Computed values

Si(CH3)(OC(CF3)(CHC(CF3)(O))) adsorbed on Ir(111) was studied in rev-vdW-DF2, where its shortest bond from adsorbate Si to surface Ir equals 2.36 Å, its shortest bond from adsorbate C to surface Ir equals 2.13 Å, its shortest bond from adsorbate O to surface Ir equals 2.00 Å, its C-Si bond length within the adsorbate equals 1.86 Å, its Si-O bond length within the adsorbate equals 1.68 Å and its longest O-C bond length within the adsorbate equals 1.41 Å.
SiCl adsorbed on Si-terminated IrSi(011) (axes b < a < c) was studied in rev-vdW-DF2, where its shortest bond from adsorbate Si to surface Ir equals 2.40 Å, its shortest bond from adsorbate Si to surface Si equals 2.58 Å and its Si-Cl bond length within the adsorbate equals 2.07 Å.